Simulation summary

formula & case & method & remark & result \\
\hline
gas-phase reaction Ge(nBu)Cl3 → GeHCl3 + C4H8 & C4H8: 1-butene & ωB97M(2)//PBE0-D3(BJ) & not checked against measurements & ΔH^‡(298 K), single step 330.4 kJ/mol \\
the gas-phase reaction Hf(CH3O)(MeCp)2(CH3) + cyclo[NHSiH2NHSiH2] → Hf(NHSiH2NHSiH2CH3)(CH3O)(MeCp)2 & second reactant: a molecular model of a silazane ring of two Si; surface modeled: silicon nitride & ωB97X-D3(BJ) & - & Hf–C bond distance (reacting bond, first reactant) 2.27 Å; Mayer bond order of the first reactant's reacting hafnium–carbon bond 1.07; net charge on the Hf atom in reactant 1 by Hirshfeld partitioning 0.56 e \\